NiCu2Al (100) surface (space group I4/mmm), slab thickness = 5.3 Å
functional: vdW-DF2
work function: 4.8 eV

AgCuNiSn (010) surface (space group Ama2), slab thickness = 8.9 Å
functional: DFT (r2SCAN)
remark: doubtful
density of states within about 0.2 eV of the Fermi level: 0.479 states/eV per atom

Mg5Pd4In4 (space group P-1), neutral Pd-on-In antisite defect, calculated in a cell of 26 atoms
functional: r2SCAN+SOC
density of states within about 0.4 eV of the Fermi level: 0.306 states/eV per atom

ScPdAg (space group Cmcm), neutral Ag-on-Pd antisite defect, 36-atom supercell, referenced to the pure elements
functional: PET-OMAD-S (machine-learned potential)
formation energy: 1.1 eV

Ag2HgGeSSe3 (space group Cm), Bi incorporated on the Ge sublattice, 1 of 4 replaced
functional: DFT (r2SCAN)
substitution energy: 1.1 eV

GeS2 (germanium disulfide) (space group I-42d), Nb incorporated on the Ge sublattice, 1 of 10 replaced
functional: SCAN+rVV10
net spin moment of the cell: 1 μB
largest spin moment on one atom: 0.622 μB

Mn2ZnO6 (space group P-31m), neutral Mn vacancy, calculated in a cell of 27 atoms
functional: DFT (r2SCAN)
mean outward shift of the defect site's first shell of neighbours: 0.108 Å
largest shift of a host atom: 0.304 Å

CaTeO4 (calcium tellurate) (space group Pbcn), S incorporated on the O sublattice (next to 2 Te), 1 of 32 replaced
functional: DD-r2SCANH
calculated widest gap near the Fermi level: 5.430 eV
calculated gap between filled and empty levels: 5.430 eV

AgZn2AlS4 (space group I-42m), Hg substituting for Al, 1 in 4
functional: r2SCAN+rVV10
remark: doubtful
net spin moment of the cell: 0.333 μB
largest spin moment on one atom: 0.047 μB

BaCaZn (space group I4mm)
functional: PET-OMAD-S (machine-learned potential)
shear modulus (Hill average): 13.26 GPa
Young's modulus (Hill average): 32.27 GPa
elastic constant C11: 39.14 GPa
elastic constant C12: 9.43 GPa
elastic constant C13: 11.34 GPa
elastic constant C33: 29.53 GPa

K2PdNiH6 (space group P-3m1), neutral K interstitial, 30-atom cell, from the pure elements
functional: r2SCAN+rVV10
formation energy: 0.7 eV

CsCl-type RuSi (space group Pm-3m)
functional: DFT (r2SCAN)
lattice constant a: 2.913 Å
lab value: a = 2.909 Å (CsCl type)

weberite-type Y3TaO7 (space group C2221)
functional: DFT (PBEsol)
formation energy: -3.5 eV per atom

V2FeNi3Zn6 (space group I4mm)
functional: DFT (r2SCAN)
remark: doubtful
density of states within about 0.4 eV of the Fermi level: 0.497 states/eV per atom
spin polarisation near the Fermi level: -17.29 %
largest spin moment on one atom: 2.929 μB
energy of mixing from VNi2Zn3 and VFe2Zn3 in the P4/mmm structure: -6.133 meV/atom

Y6PSe3S2 (space group C2/m)
functional: DFT-LDA
density of states within about 0.4 eV of the Fermi level: 0.377 states/eV per atom

NbSiC2 (space group Pmn21), (100) surface, 7.9 Å film
functional: DFT (r2SCAN)
mean distance to the nearest neighbour: 1.896 Å
distance between the film's outermost nuclei: 6.485 Å
shortest distance between two atoms: 1.803 Å

WRu3 (space group I4/mmm), (100) surface, 9.5 Å film
functional: DFT (PBEsol)
density of states within about 0.2 eV of the Fermi level: 1.068 states/eV per atom

Ti3RuZn2 (101) surface (space group P4/mmm), slab thickness = 8.8 Å
functional: DFT-LDA
work function: 4.0 eV

V10Si6C (space group P-31m), neutral vanadium vacancy (site 1 of 3), 34-atom supercell, referenced to the pure elements
functional: PET-OMAD-S (machine-learned potential)
formation energy: 2.0 eV

Ba2SnBi2 (space group P4/mbm), neutral Ba vacancy, calculated in a cell of 30 atoms
functional: DFT (PBEsol)
density of states within about 0.4 eV of the Fermi level: 0.478 states/eV per atom

CoCu (space group P3m1), Ni incorporated on the Co sublattice (site 5 of 7), x_Ni = 14.3%
functional: DFT-LDA
density of states within about 0.4 eV of the Fermi level: 0.877 states/eV per atom
spin polarisation near the Fermi level: -47.49 %
net spin moment of the cell: 9.322 μB
largest spin moment on one atom: 1.512 μB

MgScCu2 (space group Fm-3m), Sn incorporated on the Mg sublattice, 1 of 8 replaced
functional: hybrid DFT (HSE06)
density of states within about 0.4 eV of the Fermi level: 0.475 states/eV per atom

Y4PtGa3 (space group P1), neutral Ga vacancy (site 1 of 3), calculated in a cell of 32 atoms
functional: hybrid DFT (HSE06)
density of states within about 0.4 eV of the Fermi level: 0.545 states/eV per atom

Ni3Sn-type UPt3 (10-10) surface, slab thickness = 9.8 Å
functional: DFT (PBEsol)
work function: 4.0 eV

Os2SiGe (space group P21)
functional: WC
median energy of the optical transitions: 2.671 eV

CdAlSbTe (space group R3m), Zn incorporated on the Cd sublattice, 1 of 7 replaced
functional: MACE-MPA-0+D3(BJ) (machine-learned potential)
substitution energy: -0.1 eV

Y3CuAl5, (10-10)-oriented film, slab thickness of about 12 Å, indexed in the ordered cell, Y atoms nearest the surface replaced with Tb
functional: DFT (PBEsol)
magnetic moment: 0.7 μB per atom

Cd4Zn2STe5 (space group Cm), Sb incorporated on the Te sublattice (site 1 of 5), 1 of 15 replaced
functional: N12
remark: doubtful: it includes the strain energy of another functional's geometry
substitution energy: 1.7 eV

ZrAu2Ga (space group Fm-3m), (110) surface, 9.3 Å film
functional: GAM
work function: 4.5 eV

Be2Hf (11-20) surface (space group P6/mmm), slab thickness = 11.3 Å
functional: MS0
remark: doubtful: it includes the strain energy of another functional's geometry
surface energy: 2.7 J/m²

LaZr2NbO8 (space group C2), neutral Zr vacancy (4-fold site), 24-atom supercell, referenced to the pure elements
functional: MACE-MPA-0+D3(BJ) (machine-learned potential)
formation energy: 14.5 eV

Co3Si2 (10-11) surface (space group P-3m1), slab thickness = 8.0 Å
functional: DFT (PBEsol)
magnetic moment: 0.2 μB per atom